{"formula": "bare W(110)", "case": "reaction Mo(CO)6 → Mo(CO)5* + CO* at a full inhibitor layer of butyltrihydroxysilane (bound by Si(nBu)(OH)3 → SiC4H11O3* + ½ H2; 5.4 per nm²), less one molecule per cell,, 1.48 nm² cell, gas at 10 Pa", "xc": "transition-state theory on r2SCAN+rVV10", "remark": "not checked against measurements; from a constrained structure, not a true saddle; other bonds change too; the inhibitors move aside, over an unknown barrier; the reference layer relaxed to a lower form; with estimated vibrations", "base-10 logarithm of the reverse rate coefficient in s⁻¹ at 250 °C": 5.9}
{"formula": "amorphous Al2O3 with 7.2 OH per nm²", "case": "F atom (bonded to Al of the surface) of reacted XeF2 (split into Xe (with no bond to the surface) and 2 × F (on Al)), coverage 0.90 per nm²", "xc": "HSE06 ΔSCF on r2SCAN+rVV10 geometries", "remark": "its lab check passed, but had no case like this; one small patch, and a learned potential made the glass; the surface is metastable, as it has a lower form; other products may be lower", "binding energy Eb of the fluorine 1s level with respect to the vacuum level of the surface without adsorbates (calibrated to one measured line) [eV]": 689.79}
{"formula": "low-density a-InGaZnO4 model with ρ = 5.53 g·cm⁻³", "case": "In atom (bonded to 5 O; 3.31 Å from the defect) at an O vacancy (charge +2; the missing O was bonded to 1 In and 2 Ga; nearest metals In at 2.1 Å, Ga at 2.6 Å, Ga at 2.6 Å, In at 3.3 Å and Zn at 3.4 Å)", "xc": "r²SCAN", "remark": "not checked against measurements; a learned potential made the glass; without the cell's charged background, about 0.2 eV higher per unit of positive charge; with the core hole its sign may differ", "initial-state In 1s binding energy relative to the average for indium in the defect-free film [eV]": 0.42, "In 1s BE shift (initial state only, same atom, defective minus pristine) [eV]": 0.02}
{"formula": "Ru(C2H5)(CO)2 on Ru(10-15)", "xc": "r2SCAN+rVV10//rev-vdW-DF2", "remark": "the same calculation in rev-vdW-DF2 missed its lab check", "E_f (vs. Ru(s), CH4(g), H2O(g), H2(g)) [eV]": 2.64}
{"formula": "single B_Co defect in the first atomic layer of CoSi2(110) (Co/Si termination)", "xc": "RPBE on rescaled rev-vdW-DF2 geometries", "remark": "the same calculation in rev-vdW-DF2 missed its lab check on pure metals", "incorporation energy of B in place of Co (B supplied by gaseous BH3 minus 3/2 H2, removed atom added to the ferromagnetic Co crystal) [eV]": 0.64, "E_seg (vs. equivalent site 3.8 Å deep, negative when this site is preferred) [eV]": -0.18}
{"formula": "amorphous Ga2O3", "case": "O atom (bonded to 4 Ga; to 3 Ga without the defect; 3.07 Å from the defect) at an O vacancy holding one H (charge -1; as H on metal; the missing O was bonded to 3 Ga; nearest metals Ga at 1.1 Å, Ga at 1.6 Å, Ga at 2.5 Å, Ga at 3.1 Å and Ga at 3.4 Å)", "xc": "r²SCAN", "remark": "such values missed their lab check; a learned potential made the glass; metals trap two of the electrons, and in HSE06 such forms are almost never as stable as charge +1", "¹⁷O quadrupolar coupling constant C_Q [MHz]": -2.27, "η (EFG)": 0.68}
{"formula": "a (101) superlattice of rutile TiO2 and SnO2", "case": "2 and 1 cation planes in turn, stress-free, space group P21/c", "xc": "HSE06 on r2SCAN+rVV10 geometries", "remark": "not checked against measurements; the rutile cell can't hold a distortion that may lower it", "calculated energy gap [eV]": 3.85}
{"formula": "4H-SiC(000-1) with all other sites capped by H", "case": "reaction C2H2(g) → C2H2* (addition to dangling bonds; one C atom bonds to the bare site) at a bare C atom, next to an H-covered C atom, in-plane cell area 0.98 nm²", "xc": "transition-state theory on HSE06-D3(BJ)//r2SCAN+rVV10", "remark": "r2SCAN+rVV10 missed its lab check on barriers", "log10(rate/s⁻¹) per free site from the gas at 1 Torr, 1100 °C": 3.9, "log10(rate/s⁻¹) per free site from the gas at 1 Torr, 1350 °C": 4.0, "log10(rate/s⁻¹) per free site from the gas at 1 Torr, 1600 °C": 4.1}
{"formula": "the gas-phase dissociation tBu → Me2C=CH2 + H", "case": "parent molecule: tert-butyl radical", "xc": "CCSD(T)//ωB97X-D3(BJ)", "remark": "not checked against measurements", "dissociation energy at 0 K [eV]": 1.48}
{"formula": "diamond cubic Si", "sg": "Fd-3m", "case": "Sn on Si's site next to a vacancy of Si, charge +1, spin 1/2, about C2h symmetry, nucleus: Si with 4 Si at 2.36 to 2.39 Å, 3.92 Å from the atom with the most spin, mean of 2 alike", "xc": "PBEsol on HSE06 geometries", "remark": "sensitive to the k-mesh", "net spin within the atom's Voronoi cell [electrons]": 0.012}
{"formula": "the gas-phase dissociative electron attachment e⁻ + Ge(OH)(dmamp) → Ge(OH)⁻ + dmamp", "case": "dmamp: 1-dimethylamino-2-methyl-2-propoxo", "xc": "ωB97M-V//ωB97X-D3(BJ)", "remark": "not checked against measurements", "thermochemical onset at 0 K [eV]": 3.96}
{"formula": "amorphous mixed oxide of indium, gallium and zinc in the atomic proportions 2:1:2", "case": "O atom (bonded to 3 In and 1 Ga; 3.97 Å from the defect) at interstitial H (charge +1; as a hydroxyl; nearest metals Zn at 2.4 Å, In at 2.5 Å, Ga at 2.5 Å, Ga at 2.5 Å and Zn at 2.6 Å)", "xc": "LAK on r2SCAN geometries", "remark": "such values missed their lab check; a learned potential made the glass", "¹⁷O quadrupolar coupling constant C_Q [MHz]": 2.41}
{"formula": "the gas-phase reaction Si(CH3)3(NHSi(CH3)3) + cyclo[CH2SiH2CH2SiH2] → Si(CH3)3(CH2SiH2CH2SiH2NHSi(CH3)3)", "case": "second reactant: a molecular model of a carbosilane ring of two Si; surface modeled: a low-k organosilicate", "xc": "transition-state theory with Eckart tunneling on ωB97M-V//ωB97X-D3(BJ)", "remark": "not checked against measurements", "log10 of the bimolecular rate constant in cm³/(molecule·s) at 100 °C (high-pressure limit)": -39.8, "log10 of the bimolecular rate constant in cm³/(molecule·s) at 200 °C (high-pressure limit)": -35.0, "log10 of the bimolecular rate constant in cm³/(molecule·s) at 300 °C (high-pressure limit)": -31.8, "log10 of the bimolecular rate constant in cm³/(molecule·s) at 400 °C (high-pressure limit)": -29.6}
{"formula": "Zr at the coincidence interface of Cu(111) with bcc Ta(110)", "case": "one solute atom per 0.78 nm², matched at 14:10 surface cells, rotated by 10.2°, Ta strained by 3.1% and -2.7%", "xc": "GGA-PBEsol", "remark": "the same calculation in r2SCAN missed its lab check; an idealized interface, with no sites tried inside the Ta; the conductor would break within itself first", "solute-induced change in the work of separation per solute atom in the Rice-Wang model, solute on the Ta side after fracture (negative = embrittling) [eV]": 0.77}
{"formula": "SiOCH, modeled as methylated amorphous SiO2 with 2.8 Si-CH3 and 1.4 OH per nm²", "case": "reaction O-H* + AlCl3 → O-AlCl2* + HCl, 1.45 nm² surface unit cell, gas-phase pressure of 10 Pa", "xc": "transition-state theory on rev-vdW-DF2//r2SCAN+rVV10", "remark": "not checked against measurements; one patch of a glass that a learned potential made; the slab may have a lower form", "Arrhenius-form activation energy for release of the gaseous product from the surface at 250 °C [eV]": 0.37, "log10 k_des (k_des in s⁻¹) for the gaseous product at 250 °C": 12.0}
{"formula": "the reaction SiFCH3* → CH3* + SiF* on Si-terminated C54-TiSi2(111)", "xc": "harmonic transition-state theory on rev-vdW-DF2", "remark": "this method missed its lab check on barriers; the surface itself rearranges", "log10(k1/s⁻¹), forward step, T = 200 °C": -2.7, "log10(k1/s⁻¹), forward step, T = 300 °C": -0.1, "log10(k1/s⁻¹), forward step, T = 400 °C": 1.7, "log10 of the reverse rate coefficient in s⁻¹ per surface site at 300 °C, for unit coverages of the reacting species": 4.6}
{"formula": "the reaction BF3* → BF2* + F* on Mo(321)", "xc": "r2SCAN+rVV10//rev-vdW-DF2", "remark": "the same calculation in rev-vdW-DF2 missed its lab check", "activation energy (Ea) relative to the adsorbed reactant state [eV]": 0.24, "ETS relative to the gas-phase reactant [eV]": -0.80}
{"formula": "gaseous CoO2", "case": "name: cobalt dioxide", "xc": "PBE0-D3(BJ)//ωB97X-D3(BJ)", "remark": "the doublet is spin-contaminated, so the true gap may differ much; a ground state's spin is unsure", "Eel(doublet) − Eel(quartet) [eV]": 0.45}
{"formula": "the reaction CH3NH* → CH3* + NH* on Ni-terminated δ-Ni2Si(100) (axes b < a < c)", "xc": "rev-vdW-DF2", "breaking C-N bond distance at the TS [Å]": 2.00, "transition-state imaginary-mode wavenumber with immobile slab atoms, sign dropped [cm^-1]": 500, "net Bader charge of the adsorbate at the transition state [e]": -0.85, "ZPE correction to the forward barrier [eV]": -0.14}
{"formula": "gaseous ZrF4(CO)", "case": "name: carbonyltetrafluorozirconium", "xc": "ωB97M-V//ωB97X-D3(BJ)", "remark": "not checked against measurements", "EA_adiab [eV]": 1.06, "vertical electron detachment energy of the anion [eV]": 2.38}
{"formula": "single Au adatom at a close-packed step on the Cu(100) surface", "xc": "GGA-PBEsol", "adatom energy at the step bottom relative to the terrace [eV]": -0.361}
{"formula": "HfZrO4", "sg": "Pc", "case": "vacancy of Hf, polar orthorhombic phase, Hf and Zr in alternate (001) planes, charge -1, spin 1/2, about C1 symmetry, nucleus: O with 1 O at 1.32 Å, 1 Hf at 2.26 Å and 1 Zr at 2.42 Å, 1.32 Å from the atom with the most spin", "xc": "r2SCAN on HSE06 geometries", "remark": "the state is in doubt", "eQV_zz/h at the ¹⁷O nucleus [MHz]": -14.2, "net spin within the atom's Voronoi cell [electrons]": 0.332}
{"formula": "Pd2B", "sg": "Pnnm", "xc": "GGA-PBEsol", "remark": "not checked against measurements", "electron-phonon mass enhancement parameter λ": 0.300, "λtr (∥ a)": 0.313, "λtr along the b axis": 0.330, "λtr,c": 0.349, "logarithmic average phonon frequency ω_log [meV]": 14.0}
{"formula": "unsupported 3-cation-layer (111) slab cleaved from ferroelectric o-HfO2 (Pca21)", "case": "polar direction c, 45 Å² surface cell with 1 H⁺ attached to the negative face and 1 OH⁻ to the positive face", "xc": "r2SCAN+rVV10", "remark": "not checked against measurements; sensitive to the arrangement of H; the k-mesh can miss a band edge", "IP of the P+ surface [eV]": 6.50, "ionization potential of the negatively polarized surface [eV]": 6.12, "EA of the positively polarized surface [eV]": 2.09, "electron affinity (negative polarization face) [eV]": 1.70, "calculated energy gap (counting any surface states) [eV]": 4.41}
{"formula": "an O vacancy near the interface of Hf0.5Zr0.5O2/SiO2 on Si(001)", "case": "4.6 Å into the amorphous Hf0.5Zr0.5O2 from interface 2, the first interface of SiO2 with Hf0.5Zr0.5O2, total charge +1, reaction: H in the O vacancy → the vacancy + H on a nearby anion", "xc": "r2SCAN + harmonic transition-state theory", "remark": "one path at one site in one model; an end point may not be fully relaxed; the end differs between HSE06 and r2SCAN; only H's modes are counted; no tunnelling; not checked against measurements", "KIE (kH/kD) of the reverse reaction at 125 °C": 4.4, "KIE (kH/kD) of the reverse reaction at 400 °C": 2.6}
{"formula": "gallium nitride (GaN)", "sg": "P63mc", "case": "Se_N at the (0001) I1 stacking fault, net charge +1 e", "xc": "r²SCAN", "remark": "not checked against measurements", "dopant segregation energy at the site closest to the fault plane, taken from the side of the polar fault with the lower dopant energy, negative values meaning segregation is favored [eV]": 0.019, "dopant segregation energy at the most favorable site near the fault, taken from the side of the polar fault with the lower dopant energy, negative values meaning segregation is favored [eV]": -0.031}
{"formula": "wz-CoO(0001) with 5.7 bridging OH nm⁻², as a model of the native oxide on cobalt", "case": "reaction OH* + aniline → NHPh* + H2O, slab cell with a surface area of 1.40 nm²", "xc": "r2SCAN+rVV10", "Bader net atomic charge of the reacting O at the saddle point [e]": -1.26, "Bader net atomic charge of the reacting N at the saddle point [e]": -1.23, "Bader net atomic charge of the reacting H at the saddle point [e]": 0.59}
{"formula": "thermal WSi2 ALD on WSi2(112) (tetragonal, Si-terminated) with the precursor W((CH3)3CN)2(N(CH3)2)2 followed by the co-reactant Si2H6", "case": "doses: 10 Pa for 2 s then 100 Pa for 10 s, with 5 s purges", "xc": "a mean-field microkinetic model on r2SCAN+rVV10//rev-vdW-DF2 (worse than guessing on published processes)", "remark": "this model missed its lab check; growth from the precursor alone may be false; the model has no sink for the precursor's carbon, so any that stays limits growth; saturation is unsure, as dense layers rebuild the surface; no growth of WSi2, with solid Si3N4 favoured; that may be false, as this functional puts deposition too far uphill; not yet steady", "net growth per cycle (GPC) of Si at 200 °C [atoms/nm²]": 0.00, "net growth per cycle (GPC) of W at 200 °C [atoms/nm²]": 0.00, "net growth per cycle (GPC) of Si at 300 °C [atoms/nm²]": 0.024, "net growth per cycle (GPC) of W at 300 °C [atoms/nm²]": 0.012}
{"formula": "disilicon dinitride oxide (Si2N2O)", "sg": "Cmc21", "case": "pair made of a Si vacancy and a N vacancy, charge +1, spin 1, about C1 symmetry, nucleus: Si with 1 O at 1.61 Å and 3 N at 1.70 to 1.95 Å, 6.61 Å from the atom with the most spin", "xc": "HSE", "remark": "the isotropic part lacks core polarization", "smallest-magnitude principal value of the ²⁹Si hyperfine tensor [MHz]": -5.34, "²⁹Si principal hyperfine coupling constant (intermediate in magnitude) [MHz]": -5.79, "largest-magnitude principal component of A(²⁹Si) [MHz]": -9.32}
{"formula": "amorphous GaZnO_x (Ga/Zn = 5/1)", "case": "Ga atom (neighbours O at 1.82, 1.84, 1.85 and 1.85 Å; nearest metal Ga at 3.07 Å), pristine, quenched model 1", "xc": "LAK ΔSCF on r2SCAN geometries", "remark": "not checked against measurements; a learned potential made the glass", "XPS chemical shift ΔEb of the Ga 2p level relative to its mean in the defect-free film [eV]": 0.21}
{"formula": "β-silicon nitride", "case": "Si-site Sb, orientationally averaged, -1 charge state, Sb displaced on relaxation into an interstitial–vacancy-like pair, without phonon–carrier scattering", "xc": "r2SCAN + T-matrix and Boltzmann transport", "remark": "this method missed its lab check on dopants that give free carriers; the defect's scattering is probably a little low; rough, as it's largely extrapolated to long waves; this method makes the pure crystal's conductivity far too high", "lattice thermal conductivity κL (300 K, 1e21 defects/cm³) [W/(m·K)]": 21.2}
{"formula": "amorphous SiOCN with 11 at.% H (Si40O40N18C10H14 model)", "case": "reaction Si-O + HF → Si-F + H-O of one molecule with one Si-O bond, at one 1.66 Å bond picked as typical, with the attacked Si bonded to 2 O, 1 N and 1 C, and the leaving O to 2 Si at an angle of 120° to the bond, with the molecule beside it, before it reacts", "xc": "r2SCAN+rVV10", "remark": "the glass is a bond-switching model", "interatomic distance from the attacked Si center to the leaving-group O [Å]": 1.69, "Si–F distance (attacked atom to the molecule's F) [Å]": 3.61, "interatomic distance between the reacting molecule's F and the migrating H [Å]": 0.96, "leaving O–transferred H separation [Å]": 1.57}